Simulation summary

Compound; Space group; Case; Theory; Remark; Result
orthorhombic magnesium rhodium telluride Mg₅Rh₆Te; Cmmm; -; DFT (PBEsol); -; softest optical mode frequency at q = 0 (negative if unstable) 99.06 cm⁻¹
tetragonal Sr₂ZrS₂Te₂; I4/mmm; -; DFT (r2SCAN); -; volume 30.0 Å3/atom
Co2Ag3Al3; Cm; (010) surface, 4.3 Å film; DFT (PBEsol); -; theoretical Eg 0.00 eV
monoclinic BaRuO₄F; C2/m; N_O (site 3 of 3), 1 in 16; hybrid DFT (HSE06); -; "theoretical E_gap (HOMO-LUMO) 1.526 eV; net spin magnetic moment per cell 3 μ_B; max. atomic spin moment ms 0.537 μ_B"
orthorhombic Pb₄SnS₄Se; Imm2; -; r²SCAN+rVV10+SOC; doubtful: it includes the strain energy of another functional's geometry; E_f -0.57 eV atom⁻¹
cubic cesium technetium bromide Cs₂TcBr₆; Fm3̄m; -; SCAN+rVV10; doubtful: it includes the strain energy of another functional's geometry; E_f -1.35 eV atom⁻¹
rhombohedral La₃SO₃; R3̄; v_S[0], 28-atom cell; DFT (PBEsol); -; "theoretical largest energy gap near the Fermi level 2.354 eV; theoretical E_gap (HOMO-LUMO) 0.078 eV"
orthorhombic CaNiIn₂ intermetallic; Cmcm; (001) slab, 11.3 Å film; DFT (PBEsol); -; surface energy γ 1.22 J m-2
SrRuP; P4/nmm; (100) surface, 4.0 Å film; DFT (r2SCAN); -; workfunction 3.69 eV
SrNi2Ga2; -; (101) film, about 12 Å thick (on the ordered crystal's own axes), with In for the outermost Ga; DFT (PBEsol); doubtful; DOS within ~0.2 eV of EF 0.567 states/eV per atom
Zr4I4Br3Cl; P1; -; r²SCAN+D3(BJ)-ATM; -; E_f -1.50 eV atom⁻¹
niobium vanadium telluride Nb₃VTe₈; -; Sb_Te (next to 2 Nb and 1 V) in a sheet, 12.5% Sb; WC; not the ground state; "DOS within ~0.4 eV of EF 0.652 states/eV per atom; spin polarisation in the vicinity of the Fermi level 7.75 %; net spin magnetic moment per cell 2.139 μ_B; max. atomic spin moment ms 1.427 μ_B"